First-principles data

| crystal | space group | system | theory | result |
|---|---|---|---|---|
| tetragonal Na₈Cd | #139 | (210) surface plane | r2SCAN+rVV10 | vacuum work function 2.7 eV |
| monoclinic Zn₃TeSe₂ | #9 | - | r2SCAN+rVV10 | formation energy from the elements -0.7 eV/atom |
| TaNb4C4 | I4/m | - | r2SCAN+rVV10, with independent particles | k (film, λ = 193 nm) 2.27; film n at 193 nm 2.23 |
| CuGaTeS | Cc | - | DFT (r2SCAN) | magnetic moment per atom 0.0 Bohr magnetons per atom |